Simulation summary

arsenopyrite (FeAsS) (at 3 GPa) was studied in r²SCAN, where its maximum distance from Fe to its first-shell neighbors equals 2.653 Å and its relative volume variation equals -1.843 %.
Within r²SCAN, Fe3Ga [Immm] is found to have a maximum distance from Fe to its first-shell neighbors of 3.073 Å.
Within r²SCAN, Ni<sub>2</sub>FeTe<sub>4</sub> [C2/m, monoclinic] (+3% biaxial strain in the (001) plane) is found to have a maximum distance from Fe to its first-shell neighbors of 2.846 Å and a lattice strain Δd/d<sub>0</sub> of the (001) planes of -1.970 %.
AlFe [Imma, orthorhombic] was studied in r²SCAN, where its maximum distance from Fe to its first-shell neighbors equals 3.134 Å.
Within r²SCAN, Fe<sub>3</sub>Co<sub>2</sub> [C2/m, monoclinic] (+2.4% biaxial strain in the (001) plane) is found to have a maximum distance from Fe to its first-shell neighbors of 2.530 Å and a lattice strain Δd/d<sub>0</sub> of the (001) planes of -1.214 %.
Within r²SCAN, Cr<sub>2</sub>FeS<sub>4</sub> [C2/m, monoclinic] (at 6 GPa) is found to have a maximum distance from Fe to its first-shell neighbors of 2.251 Å and a relative volume variation of -4.276 %.
Within r²SCAN, Ca2FeCo3Si2P2 [C2] (+1.2% biaxial strain in the (001) plane) is found to have a maximum distance from Fe to its first-shell neighbors of 2.239 Å and a lattice strain Δd/d<sub>0</sub> of the (001) planes of -0.458 %.